a-As–Se (40 at.% As and 60 at.% Se) by r2SCAN+rVV10 (remark: a learned potential made the glass) -> density ρ 4.42 g/cm³
amorphous lanthanum silicon oxynitride (Si/(La+Si) = 0.35, N/(N+O) = 0.12) by a learned potential -> density (d) 5.261 g/cm³, atomic density (N) 65.367 atoms/nm³, mean cationic coordination number 6.021
amorphous Hf58La28Si8Ba6 oxynitride with 14% N by r2SCAN+rVV10 (remark: a learned potential made the glass) -> volumetric mass density 7.73 g/cm³
a-La0.6Ti0.25Zr0.1Ta0.05O1.725 by r2SCAN+rVV10 (remark: a learned potential made the glass) -> volumetric mass density 5.80 g/cm³